ZnTe [F-43m], N on Te's site next to a vacancy of Zn by HSE06 hybrid DFT (remark: N_Te–v_Zn(+2) can rearrange into a lower defect; the host may rearrange around N_Te–v_Zn(+2); N_Te–v_Zn(+1) can rearrange into a lower defect; the host may rearrange around N_Te–v_Zn(+1); N_Te–v_Zn can rearrange into a lower defect) → E(2+/+) - E_VBM 0.06 eV, E_CBM - E(2+/+) 2.18 eV
orthorhombic NbK3Se4 [Pnma], F-for-Se substitution, site 8d at 0.17 0.57 0.95 by HSE06 hybrid DFT (remark: further charges may be stable) → E(+/0) - E_VBM 1.92 eV, E_CBM - E(+/0) 0.74 eV
monoclinic SnHgAg2Se3S [Cm], S vacancy by HSE06 hybrid DFT (remark: further charges may be stable) → E(2+/0) - E_VBM 0.25 eV, E_CBM - E(2+/0) 0.35 eV
GaSe2 [P1], Ga vacancy, site 1a at 0 0 0 by r²SCAN+rVV10 with HSE06 band edges (remark: further charges may be stable) → E(-/2-) - E_VBM 0.55 eV, E_CBM - E(-/2-) 1.05 eV, E(2-/3-) - E_VBM 1.13 eV, E_CBM - E(2-/3-) 0.48 eV
tetragonal scheelite BiVO4 [I41/a], Cl on O's site by HSE06 hybrid DFT → E(+/0) - E_VBM 1.87 eV, E_CBM - E(+/0) 1.42 eV
LaSiBO5 [P31], F on O's site, site 3a at 0.55 0.4 0.67 by r²SCAN with HSE06 band edges (remark: further charges may be stable) → E(+/-) - E_VBM 4.93 eV, E_CBM - E(+/-) 2.24 eV
diamond (carbon), complex of Sn at a substitutional site and O at a substitutional site by HSE06 hybrid DFT → E(2+/+) - E_VBM 0.04 eV, E_CBM - E(2+/+) 5.26 eV, E(+/0) - E_VBM 1.57 eV, E_CBM - E(+/0) 3.73 eV, E(0/-) - E_VBM 3.45 eV, E_CBM - E(0/-) 1.85 eV
K2AgAs3Se6 [P21/c], Ag vacancy by DD-RSH-CAM (remark: further charges may be stable) → E(0/-) - E_VBM 0.74 eV, E_CBM - E(0/-) 1.82 eV